DFT results

At the r²SCAN+rVV10 level, Ruddlesden-Popper-type Sr5Ti4O13 with calcium substituting for 2 of the strontium atoms in 2 formula units (lowest arrangement found, stress-free, space group Cc, the ideal Ruddlesden-Popper cell's axes a ≤ b) (remark: not checked against measurements; the cell is polar, so this may be a frozen ferroelectric's response; includes local shifts around the defects) shows an ionic polarization from formal charges of 5.6 μC/cm².

According to r²SCAN+rVV10, a rutile TiO2 supercell (8 formula units) containing 1 interstitial H plus 1 Al substituting for Ti ((101) epilayer commensurately strained on RuO2, most stable atomic arrangement identified, sp. gr. P1, crystallographic axes of ideal rutile) (remark: not checked against measurements; for one orientation of the dopants; the film keeps a shear from its dopants' order; undoped rutile TiO2 comes out much too soft; includes local shifts around the defects) has an ionic polarization from formal charges of 8.7 μC/cm².